Simulation summary

compound & space group & method & result \\
\hline
AcScMoO₆ & P312 & DFT-HSE06 & calculated band gap 3.87 eV \\
C₁₂H₁₄AgN₇O₃ & C2/c & r2SCAN+rVV10 & electron density of states mass 13 m_e; effective density of conduction states at 300 K 1.2e+21 per cm³; distance to the next conduction band 0.00 eV; hole mass 1.8 m_e; hole density of states mass 1.7 m_e; effective density of valence states at 300 K 5.5e+19 per cm³ \\
Na₂Ag(CO₃)₂ & P2₁/c & DFT-HSE06 & calculated band gap 1.92 eV \\
Y₆FeAl₂ & P6̄2m & DFT-r2SCAN & interband ε2 (0.5 eV) 42; interband ε2 (0.75 eV) 43; interband ε2 (1 eV) 36; interband ε2 (1.25 eV) 22; interband ε2 (1.5 eV) 20; interband ε2 (2 eV) 12 \\
NaBaAlF₆ & Pna2₁ & DFT-r2SCAN & hole mass (along b) 19 m_e \\
Er₂Ni₃B₆ & Cmmm & DFT-r2SCAN & states at the Fermi level 0.33 per eV per atom \\
Ti₄AgGa₅ & P4/mmm & DFT-r2SCAN & interband ε2 (0.5 eV) 34; interband ε2 (0.75 eV) 25; interband ε2 (1 eV) 23; interband ε2 (1.25 eV) 26; interband ε2 (1.5 eV) 24; interband ε2 (2 eV) 18 \\
CaNiAlSi₂ & I4̄m2 & DFT-r2SCAN & permittivity at 633 nm (ε1) 6.6; permittivity at 633 nm (ε2) 16 \\